DFT results

ZrIrAuAl [F-43m, no. 216]
functional: mBEEF
electronic density of states near the Fermi level (within about 0.2 eV): 0.535 states/eV per atom
average electron speed at the Fermi level: 5.178 10⁵ m/s